Simulation summary

According to DFT-HSE06, KInC2O6 in C2/c has a magnetic moment of 0.00 μB/atom. At the DFT-r2SCAN level, hexagonal SrNi2Ge in No. 194 shows a magnetic moment of 0.00 μB/atom. At the DFT-r2SCAN level, hexagonal LaCuSi in No. 187 shows a magnetic moment of 0.00 μB/atom. At the DFT-r2SCAN level, rhombohedral Ba3W2O9 in No. 166 shows a magnetic moment of 0.00 μB/atom. According to r²SCAN+rVV10, orthorhombic CsK2InP2 in No. 72 has a magnetic moment of 0.00 μB/atom. At the DFT-PBEsol level, orthorhombic PaO(IO4) in No. 33 shows a magnetic moment of 0.00 μB/atom. According to DFT-r2SCAN, Ra2Pt in P63mc has a magnetic moment of 0.00 μB/atom. At the r²SCAN+rVV10 level, KNaZrTe3 in P21 shows a magnetic moment of 0.00 μB/atom.